Calculated properties

Crystal	Symmetry	System	Method	Result
Ti$_4$PtSi$_3$	Pm	uniaxially strained by -1.5% along [001]	SevenNet-l3i5 (machine-learned potential)	average volume per atom 15.7 A^3/atom
Co$_{10}$NiIr	P3m1	-	PET-OMat-S (machine-learned potential)	lowest zone-center optical phonon frequency (negative if imaginary) 36.00 cm^-1